Relaxed structures from a DFT study of Zn on Hf's site near the interface of amorphous HfO2 on amorphous InGa3Zn2O8

They can include metastable forms and reference structures, such as a clean host or a free molecule. Learned potentials proposed many of the starting structures, and made any amorphous part.

A periodic cell (Ga60Hf79In20O320Zn41, charge -2), relaxed in HSE06:
520
Lattice="11 11 0 -11 11 0 0 0 25.96" pbc="T T T"
O 8.24 12.37 0.005
Ga 0.862 4.858 0.146
Ga 0.906 15.893 0.158
O 0.686 1.342 0.38
O 5.784 8.832 0.362
O 0.661 12.292 0.406
Ga -9.238 9.279 0.501
Ga 1.75 9.392 0.539
O 4.162 11.072 0.645
O 0.622 18.86 0.613
O 4.522 5.733 0.711
O -6.728 10.979 0.666
O 4.452 16.746 0.731
O -0.875 16.773 0.845
O -0.704 5.857 0.908
O 0.337 8.195 0.922
O 3.285 8.379 0.863
O -7.571 8.453 0.908
Zn -6.234 12.867 1.005
Zn 4.759 12.913 0.989
In -1.232 2.464 1.111
In -1.227 13.38 1.134
O -3.259 9.917 1.286
O 7.831 9.854 1.37
O 1.819 5.52 1.635
Zn 7.187 7.914 1.621
O -3.84 5.844 1.682
Zn -3.689 11.797 1.695
Zn 7.348 11.786 1.678
O 1.734 16.485 1.709
O -3.775 16.871 1.741
Zn -3.963 7.949 1.751
In -1.209 9.727 1.865
Ga 4.665 9.678 1.861
O -9.971 10.306 1.914
In -1.132 20.852 1.851
O 1.087 10.365 1.998
Zn -5.266 15.577 2.044
Zn 5.635 15.625 2.044
Ga -6.536 9.747 2.085
Ga -9.591 12.268 2.127
O -4.791 13.588 2.146
O 6.163 13.694 2.131
Ga 1.448 12.259 2.151
O -7.851 13.009 2.186
O 3.162 13.048 2.217
Ga 0.312 17.841 2.233
Ga 0.507 6.78 2.253
O 0.588 3.019 2.379
O -2.053 7.716 2.385
O 0.575 13.929 2.439
In 3.344 17.774 2.426
O -1.517 18.78 2.434
Ga -2.132 5.653 2.547
In 3.471 6.75 2.458
O -1.646 11.793 2.471
O 9.37 11.885 2.488
Ga -2.092 16.478 2.546
O -2.083 3.762 2.551
O -2.141 14.618 2.57
Zn 2.61 3.833 2.675
Zn 2.608 14.852 2.696
O -5.836 8.047 2.855
O 5.208 7.976 2.864
O 5.876 11.047 2.873
O -5.231 11.013 2.974
O 1.733 7.824 3.145
O 1.606 18.852 3.118
O 4.223 4.87 3.347
O 3.51 10.099 3.346
O 4.183 15.962 3.372
O -0.409 5.796 3.53
O -7.685 10.148 3.473
Zn 7.493 13.942 3.547
O -0.405 16.647 3.502
Zn 4.107 11.945 3.642
Zn -3.486 13.777 3.646
Ga -9.527 9.646 3.747
Ga 1.72 9.64 3.692
Zn -6.961 11.986 3.7
Ga 0.14 4.068 3.86
Ga 0.2 14.989 3.916
O -0.851 9.618 4.019
O 1.223 11.674 4.109
O -9.821 11.758 4.059
O -0.679 20.718 4.081
O -2.821 6.022 4.333
O -2.782 17.058 4.287
Ga 6.783 10.618 4.393
O 1.88 4.231 4.545
In -2.032 7.95 4.529
Ga -4.27 10.62 4.468
In -0.897 11.731 4.495
In 10.085 11.832 4.521
In -1.896 18.961 4.498
O 7.135 8.857 4.623
O 1.919 15.197 4.612
Ga -5.634 7.844 4.7
Ga 5.479 7.853 4.675
O -3.983 8.851 4.715
O 3.44 6.827 4.903
O -2.987 11.943 4.931
O 8.025 11.932 4.947
O 3.41 17.914 4.893
O -0.754 2.977 5.039
Ga 3.445 4.999 5.143
O -0.72 13.886 5.06
O -4.382 14.564 5.107
O 6.601 14.554 5.092
Ga 3.45 16.068 5.162
O -7.299 12.945 5.277
O 3.739 12.868 5.253
O 1.652 9.265 5.543
Ga -3.757 16.194 5.535
Ga -3.812 5.181 5.573
O 1.611 20.314 5.609
O -5.156 6.409 5.716
O 5.915 6.426 5.704
O 5.862 11.156 5.905
O -5.136 11.226 5.973
In -9.088 12.257 6.012
In 1.93 12.261 6.005
Ga 2.761 7.968 6.129
Zn 5.056 13.894 6.14
Zn -5.916 13.895 6.17
Ga 2.733 19.028 6.164
O 4.572 8.654 6.312
O -6.453 8.679 6.357
O -1.286 7.897 6.469
O -1.25 18.884 6.463
O -0.174 0.366 6.591
Zn 0.025 9.308 6.615
O -0.195 11.296 6.558
Ga 7.379 12.034 6.725
Zn -0.01 20.356 6.679
Ga -0.532 3.42 6.801
O 4.073 4.505 6.83
Ga -3.547 12.081 6.759
Ga -0.544 14.355 6.819
O 4.06 15.505 6.834
Ga 4.722 10.346 7.066
Ga -6.265 10.37 7.107
O 1.094 2.69 7.288
O -3.07 5.193 7.284
O -0.461 5.162 7.3
O 1.064 13.603 7.336
O -0.453 16.104 7.302
O -3.046 16.177 7.267
Zn -5.352 7.234 7.412
Zn 5.655 7.217 7.397
O -7.971 11.009 7.392
O 3.021 10.989 7.378
O 6.313 13.288 7.546
O -1.882 2.371 7.594
Ga -1.875 6.605 7.627
O -4.671 13.3 7.576
O -1.909 13.294 7.585
Ga -1.872 17.597 7.619
O 2.033 7.431 7.725
O 2.039 18.402 7.735
O -2.702 10.736 7.784
O 8.301 10.765 7.767
O -3.617 7.641 8.242
O 7.397 7.644 8.213
Ga -1.082 11.593 8.2
Ga 9.878 11.694 8.187
Zn 0.92 5.896 8.307
Zn 0.922 16.867 8.293
O -5.23 10.389 8.604
O 5.775 10.404 8.557
In -3.316 3.593 8.662
O 0.394 9.806 8.659
In -3.305 14.591 8.673
O 0.422 20.776 8.663
Ga 4.22 4.661 8.758
Ga 7.434 9.413 8.828
Ga 4.209 15.661 8.771
O -6.466 6.645 8.89
O 4.543 6.648 8.878
Ga -3.569 9.408 8.861
Ga -8.801 10.331 8.897
Ga 2.191 10.331 8.89
Zn 1.783 2.662 9.01
Zn 1.782 13.641 9.044
O -0.808 6.898 9.226
Zn -5.523 12.518 9.184
Zn 5.454 12.526 9.168
O -7.223 13.877 9.164
O 3.776 13.872 9.171
O -0.804 17.873 9.213
Ga 2.849 7.384 9.456
O -4.98 15.632 9.546
Ga 2.839 18.375 9.471
O 2.371 5.471 9.617
O -7.557 9.167 9.605
O 3.455 9.171 9.569
O 6.016 15.633 9.557
O 2.364 16.45 9.621
Ga -0.281 8.692 10.017
O -9.057 11.782 9.952
O 1.962 11.759 9.984
O -1.102 11.967 10.03
O 9.878 11.989 10.02
Ga -0.282 19.678 10.005
O -2.062 9.311 10.135
O 8.938 9.311 10.095
O -3.824 13.048 10.102
O 7.155 13.069 10.081
In -4.689 6.642 10.192
In 6.317 6.637 10.181
O -2.138 4.166 10.446
O -2.144 15.151 10.442
O -4.589 8.839 10.493
O 6.406 8.841 10.455
O 1.338 7.844 10.614
O 1.32 18.808 10.618
O 1.119 3.16 10.739
Ga -1.454 5.873 10.691
Ga -6.155 9.881 10.705
Ga 4.844 9.882 10.674
Ga -1.453 16.855 10.684
O -6.184 11.7 10.77
O 4.819 11.699 10.77
O 1.126 14.131 10.779
Ga -2.687 11.937 11.024
Ga 8.292 11.967 11.011
Zn -10.534 11.449 11.1
Zn 0.478 11.448 11.134
O -2.862 17.858 11.147
O -2.87 6.856 11.176
In -7.695 12.996 11.201
In 3.311 12.995 11.232
Ga 1.841 4.793 11.423
Ga 1.829 15.793 11.434
Zn 7.22 14.511 11.544
Ga 7.94 8.83 11.644
Zn -3.756 14.474 11.563
O 3.534 4.013 11.721
O -0.023 5.345 11.697
Ga -3.06 8.81 11.688
O 3.527 15.018 11.723
O -0.051 16.297 11.715
O 0.069 20.595 11.839
O -5.936 6.692 11.86
O 5.087 6.66 11.862
O 0.087 9.605 11.874
In -0.727 3.18 12.041
In -0.724 14.15 12.081
O -3.303 10.689 12.22
O 7.685 10.705 12.186
O -6.486 9.394 12.422
O 4.486 9.361 12.377
Ga 1.134 8.043 12.509
O -2.631 13.104 12.509
O 8.334 13.132 12.495
Ga 1.109 19.026 12.505
Ga 4.732 5.053 12.55
Ga 4.696 16.09 12.551
O -0.032 1.321 12.76
O 2.115 6.333 12.846
O -0.01 12.285 12.82
O 2.086 17.314 12.841
O -8.201 11.936 12.9
O 2.823 11.972 12.964
O -4.759 15.121 12.985
O 6.222 15.168 12.967
Zn -5.32 8.064 13.203
Zn 5.681 8.06 13.173
O 1.261 3.72 13.319
O 7.58 8.254 13.316
O 1.262 14.708 13.35
O -0.404 7.41 13.428
O -3.41 8.239 13.373
Zn 10.391 10.463 13.434
O -0.434 18.377 13.407
Zn -0.602 10.435 13.49
Zn 3.473 10.235 13.648
Zn -7.594 10.211 13.665
O -1.309 4.241 13.813
Hf 0.263 5.523 13.888
O -1.295 15.178 13.877
Hf 0.245 16.505 13.912
Hf 1.55 1.908 14.094
O 2.102 8.631 14.08
Hf -3.592 11.798 14.113
Hf 7.408 11.844 14.081
Hf 1.535 12.93 14.143
O 2.06 19.628 14.058
O 4.34 5.258 14.402
O 4.303 16.284 14.396
Zn -2.081 7.468 14.542
Zn -2.095 18.473 14.477
Hf 3.188 6.929 14.725
O -2.056 10.7 14.744
O 8.946 10.738 14.692
O -5.279 13.025 14.736
O 5.699 13.069 14.693
Hf 3.144 17.969 14.748
O -6.094 7.954 14.981
O 4.916 7.984 14.958
O -10.379 10.928 14.957
Hf 5.763 15.062 15.037
O 0.564 10.868 15.097
Hf -5.212 15.018 15.066
O 6.116 10.66 15.248
O -4.865 10.614 15.278
O 8.427 13.181 15.325
O 1.67 5.679 15.389
O -2.566 13.13 15.374
O 1.666 16.669 15.39
O 3.326 10.595 15.545
O -8.001 13.396 15.496
O 2.963 13.441 15.547
O -3.654 5.098 15.613
O -0.902 5.953 15.642
O -7.723 10.577 15.561
O -3.625 16.044 15.648
O 0.338 2.314 15.696
O -0.912 16.91 15.654
Hf -1.848 4.103 15.831
O 0.31 13.295 15.752
Hf -1.81 15.051 15.905
O 7.948 7.997 16.054
Hf -1.071 11.879 16.137
Hf 9.96 11.917 16.064
Hf -6.4 11.961 16.143
Hf 4.591 12.045 16.113
O -3.029 7.91 16.169
Hf 1.588 9.466 16.159
Hf 1.453 20.541 16.229
Hf -4.841 8.853 16.447
Hf 6.17 8.913 16.409
O 2.717 7.688 16.602
O 2.656 18.743 16.605
O -0.018 19.078 16.643
O 0.009 8.132 16.729
O 5.409 14.937 17.01
O -5.579 14.969 17.039
Hf 1.832 3.007 17.134
O -0.049 4.114 17.107
Hf 0.681 6.207 17.113
Hf 0.685 17.207 17.116
Hf 1.793 14.016 17.207
O -0.043 15.134 17.17
O -0.592 21.401 17.29
O 5.478 7.197 17.511
O -0.915 10.411 17.529
O -5.522 7.196 17.561
O -5.009 12.22 17.617
O 5.921 12.209 17.613
Hf -1.839 19.542 17.647
O -2.571 4.227 17.73
Hf -4.153 5.624 17.803
Hf -1.864 8.503 17.77
O 7.599 9.845 17.812
O -2.553 15.334 17.823
Hf -4.144 16.667 17.808
O -1.5 1.722 17.882
O -3.521 9.673 17.927
O -6.065 9.75 17.892
O -8.807 10.082 17.942
O 2.203 10.069 17.893
O -7.454 12.908 17.889
O -1.457 12.913 17.901
O 3.487 12.905 17.918
O 2.183 4.835 18.01
O 5.012 9.68 17.97
O 2.175 15.861 18.039
Hf -7.361 8.143 18.444
Hf 3.696 8.066 18.437
O 1.097 1.757 18.479
O -2.774 17.988 18.544
O 1.052 12.706 18.551
O -2.755 6.818 18.68
Hf -5.675 13.844 18.799
Hf 5.27 13.843 18.799
Hf -0.956 3.538 18.913
O -0.245 5.731 18.936
O -0.259 16.831 18.93
O 1.653 7.484 18.988
Hf -0.975 14.776 19.041
O 1.617 18.582 18.988
Hf 6.435 10.94 19.227
Hf -4.557 10.953 19.228
Hf 10.106 11.216 19.219
Hf -0.886 11.501 19.248
Hf -8.276 11.52 19.326
Hf 2.686 11.48 19.324
O -4.894 15.792 19.433
O 6.044 15.783 19.404
O -0.825 19.99 19.386
O -0.875 8.372 19.56
O 3.831 6.423 19.651
O 3.792 17.507 19.687
O -4.035 13.122 19.814
O 6.899 13.109 19.805
Hf 1.752 5.579 19.927
O -6.316 11.94 19.986
O 4.638 11.917 19.993
Hf 1.719 16.706 19.961
O -7.697 9.45 20.108
O 3.276 9.409 20.083
O -2.59 10.814 20.108
O 0.783 10.748 20.157
O 8.327 10.828 20.175
Zn -1.648 17.558 20.217
O 0.731 3.829 20.299
O -2.124 4.445 20.294
O -10.145 10.903 20.256
O 0.777 14.901 20.311
O -1.065 1.946 20.387
Hf -1.546 6.445 20.446
O 4.211 14.43 20.445
Hf 0.942 8.744 20.511
O -1.116 13.117 20.511
O -6.744 14.425 20.451
O -2.044 15.592 20.573
Hf 0.912 19.815 20.551
O -4.826 9.75 20.916
O 6.165 9.668 20.884
O -8.549 12.645 21.12
O 2.369 12.578 21.137
Hf 4.73 5.304 21.151
Hf 4.699 16.34 21.162
O 0.397 6.746 21.288
O -2.925 7.659 21.328
Hf -3.379 14.281 21.323
Hf 7.554 14.257 21.31
O 0.433 17.877 21.278
O -2.742 18.599 21.436
Hf 0.589 2.164 21.479
Hf 0.594 13.323 21.558
O 2.661 5.563 21.736
Hf 4.382 9.074 21.833
Hf -2.874 9.615 21.783
Hf 8.172 9.57 21.793
O 2.643 16.6 21.753
Hf -6.614 9.054 21.876
O -0.696 9.422 21.937
O -0.685 20.55 21.897
O -4.4 4.913 21.968
O -5.713 7.181 22.016
O 5.244 7.173 21.96
Hf -6.743 13.016 22.035
Hf 4.216 13.003 22
O -4.347 15.935 22.003
O 2.277 8.416 22.112
O 2.304 19.499 22.181
O -1.903 5.679 22.504
O -6.717 10.974 22.541
O 4.293 10.962 22.52
O 6.212 13.132 22.543
O -4.742 13.168 22.561
O -2.305 2.733 22.899
O -6.722 14.997 22.929
O 4.214 14.962 22.888
Hf -3.897 17.748 22.862
Hf -3.785 6.682 22.95
O -2.321 13.881 23.015
O 0.476 3.405 23.078
Hf 1.641 6.759 23.059
Hf 1.603 17.806 23.058
O 0.487 0.916 23.23
O 0.425 11.939 23.237
O 0.522 14.454 23.168
O -3.849 8.733 23.441
O -2.315 10.742 23.444
O 7.05 8.715 23.454
O 8.7 10.607 23.544
Hf -0.314 10.136 23.731
Hf -1.305 4.28 23.793
O -2.117 17.104 23.8
Hf -0.262 21.133 23.767
O 0.221 19.164 23.887
O 0.4 8.201 24.009
O -6.72 8.925 24.023
O 4.231 8.9 23.977
O -7.809 12.705 24.031
O 3.205 12.678 24.012
Hf -1.278 15.285 24.028
O 3.109 6.361 24.411
Hf 7.093 13.158 24.439
O 3.117 17.355 24.382
O 0.296 5.772 24.464
O -5.206 5.956 24.484
O 5.872 6.098 24.527
Hf -3.903 13.245 24.484
O 0.362 16.754 24.513
Hf 1.292 2.179 24.65
Hf -7.061 10.847 24.57
Hf 3.998 10.84 24.569
O -2.58 6.724 24.749
O -4.909 11.336 24.729
Hf 1.325 13.115 24.697
Hf 4.149 4.509 24.817
O 6.159 11.243 24.769
Hf 4.134 15.485 24.76
O -9.081 10.253 24.928
O 1.913 10.324 24.939
O -2.953 3.943 24.971
Hf -3.488 9.936 25.11
Hf 7.603 9.76 25.186
O -2.93 14.939 25.227
Hf -0.943 18.332 25.335
O 2.34 3.837 25.443
Hf -0.818 7.348 25.367
Hf -6.386 7.442 25.358
Hf 4.577 7.494 25.372
O -1.41 9.407 25.428
O -5.589 14.027 25.438
O 5.429 14.002 25.376
O -0.311 3.486 25.508
O 2.352 14.792 25.487
O -0.27 14.442 25.58
O -1.192 20.561 25.574
O -2.918 18.653 25.714
Zn -3.741 5.475 25.781
Zn -3.599 16.672 25.757
O -2.761 12.281 25.891
O -4.753 8.417 25.955
